Simulation summary

Within transition-state theory on HSE06-D3(BJ)//r2SCAN+rVV10, the reaction MoCl5 → MoCl4(CH3)* + Cl* (in which the surface's Si-C bond parts, with what it took from the surface in brackets) on a-SiO2 substrate with 4.1 Si-CH3 sites per square nanometre (1.45 nm² cell, gas at 10 Pa) (remark: r2SCAN+rVV10 missed its lab check on sticking probabilities; may include the release of crowding strain; one patch of a glass that a learned potential made; the slab may have a lower form) is found to have an activation energy for reaction out of the adsorbed state from the Arrhenius equation at 250 °C of 2.14 eV, a common logarithm of the forward reaction rate coefficient (per second, from the adsorbed state) at 250 °C of -9.3, a log10(k_rev/s⁻¹) at 250 °C of -9.1 and a log10 of the reaction probability at 250 °C of -19.9.
The reaction OH* + PhSH → SPh* + H2O (PhSH = benzenethiol) on amorphous Al2O3 with 7.2 OH per nm² (1.11 nm² cell, gas at 10 Pa) was studied in transition-state theory on rev-vdW-DF2//r2SCAN+rVV10 (remark: this method missed its lab check on sticking probabilities; a lower path may exist; one patch of a glass that a learned potential made; the slab has a lower form), where its activation energy for reaction out of the adsorbed state from the Arrhenius equation at 250 °C equals 0.81 eV, its common logarithm of the forward reaction rate coefficient (per second, from the adsorbed state) at 250 °C equals 3.4, its log10(k_rev/s⁻¹) at 250 °C equals 11.4 and its log10 of the reaction probability at 250 °C equals -5.9.
The reaction butanal → C4H8O* (in which the surface's Si-N bond parts) on NH2/NH-terminated amorphous Si3N4 (4.3 NH2/nm², 4.3 NH/nm²) (1.16 nm² cell, gas at 10 Pa) was studied in transition-state theory on ωB97M-V//r2SCAN+rVV10 (remark: r2SCAN+rVV10 missed its lab check on sticking probabilities; its edge-sharing tetrahedra may be unusually reactive; one patch of a glass that a learned potential made; the slab has a lower form), where its activation energy for reaction out of the adsorbed state from the Arrhenius equation at 250 °C equals 0.90 eV, its common logarithm of the forward reaction rate coefficient (per second, from the adsorbed state) at 250 °C equals 2.5, its log10(k_rev/s⁻¹) at 250 °C equals -3.7 and its log10 of the forward rate per site in s⁻¹ at 250 °C, ignoring the reverse reaction equals -3.9.
The reaction MoO2Cl2 → MoOCl2* + O* at a full inhibitor layer of acetylacetone (enol) (bound by Hacac → C5H7O2* + ½ H2; 2.7 per nm²) on bare Co(0001) (1.47 nm² cell, gas at 10 Pa) was studied in transition-state theory on r2SCAN+rVV10 (remark: not checked against measurements; from a constrained structure, not a true saddle; the adsorbed precursor is ionized, so this holds only at about one per cell; the inhibitors move aside, over an unknown barrier; the top may be a constrained point on the way into the layer; with estimated vibrations), where its activation energy for reaction out of the adsorbed state from the Arrhenius equation at 400 °C equals 0.64 eV, its log10 of the pre-exponential factor for the reaction from the adsorbed state in s⁻¹ at 400 °C equals 12.8, its common logarithm of the forward reaction rate coefficient (per second, from the adsorbed state) at 400 °C equals 8.0 and its log10 of the forward rate per site in s⁻¹ at 400 °C, ignoring the reverse reaction equals 0.1.
Within transition-state theory on HSE06-D3(BJ)//r2SCAN+rVV10, the reaction MoCl5 → MoCl4* + Cl* on Co native oxide surface model: wurtzite CoO(0001), 5.7 OH/nm², all bridging (1.40 nm² cell, gas at 10 Pa) (remark: r2SCAN+rVV10 missed its lab check on sticking probabilities; a higher saddle may lie on the way; a lower path may exist; includes a rearrangement of the surface; other bonds change too) is found to have an activation energy for reaction out of the adsorbed state from the Arrhenius equation at 250 °C of 0.45 eV, a common logarithm of the forward reaction rate coefficient (per second, from the adsorbed state) at 250 °C of 8.5 and a log10 of the forward rate per site in s⁻¹ at 250 °C, ignoring the reverse reaction of 4.1.
Within transition-state theory on r2SCAN+rVV10, the reaction Si2Cl6 → Si(SiCl3)Cl2* + Cl* at a full inhibitor layer of aniline (bound by aniline → C6H6N* + ½ H2; 2.0 per nm²) on bare tungsten(110) (1.48 nm² cell, gas at 10 Pa) (remark: not checked against measurements; from a constrained structure, not a true saddle; other bonds change too; with estimated vibrations) is found to have an activation energy for reaction out of the adsorbed state from the Arrhenius equation at 400 °C of 0.14 eV, a log10 of the pre-exponential factor for the reaction from the adsorbed state in s⁻¹ at 400 °C of 13.2, a common logarithm of the forward reaction rate coefficient (per second, from the adsorbed state) at 400 °C of 12.1, a log10(k_rev/s⁻¹) at 400 °C of 12.3 and a log10 of the forward rate per site in s⁻¹ at 400 °C, ignoring the reverse reaction of 4.1.
Within transition-state theory on HSE06-D3(BJ)//r2SCAN+rVV10, the reaction O-H* + MoO2Cl2 → O-MoO2Cl* + HCl on amorphous Ta2O5 film surface with an areal OH density of 4.7/nm² (1.27 nm² cell, gas at 10 Pa) (remark: r2SCAN+rVV10 missed its lab check on sticking probabilities; a higher saddle may lie on the way; a lower path may exist; a proton moves first, over the path's highest saddle; includes a surface proton's move; one patch of a glass that a learned potential made; other bonds change too; the slab has a lower form; with estimated vibrations) is found to have an activation energy for reaction out of the adsorbed state from the Arrhenius equation at 250 °C of 0.47 eV and a common logarithm of the forward reaction rate coefficient (per second, from the adsorbed state) at 250 °C of 8.3.
The reaction [C2H3O2]* + Ru(PhEt)(Et-chd) → [C2H3O2]Ru(PhEt)* + Et-chd (Ru(PhEt)(Et-chd) = (1-ethyl-1,4-cyclohexadiene)(ethylbenzene)ruthenium) at a full inhibitor layer of acetic acid (bound by AcOH → C2H3O2* + ½ H2; 7.6 per nm²) on bare ruthenium(0001) (1.57 nm² cell, gas at 10 Pa) was studied in transition-state theory on r2SCAN+rVV10 (remark: not checked against measurements; a higher saddle may lie on the way; from a constrained structure, not a true saddle; with estimated vibrations), where its activation energy for reaction out of the adsorbed state from the Arrhenius equation at 250 °C equals 3.32 eV, its log10 of the pre-exponential factor for the reaction from the adsorbed state in s⁻¹ at 250 °C equals 15.0, its common logarithm of the forward reaction rate coefficient (per second, from the adsorbed state) at 250 °C equals -16.9 and its log10 of the reaction probability at 250 °C equals -31.9.